Calculated properties

gaseous SiH2FBr⁻, doublet, anion of: bromofluorosilane | ωB97X-D3(BJ) | H-Si-H bond angle 109 degrees
gaseous SiH2F(NsBu2), name: (di-sec-butylamino)fluorosilane | ωB97X-D3(BJ) | H-Si-H bond angle 113 degrees | minimum H-Si-N angle 108 degrees | maximum H-Si-N angle 111 degrees
gaseous SiH2ClBr, name: bromochlorosilane | ωB97X-D3(BJ) | H-Si-H bond angle 113 degrees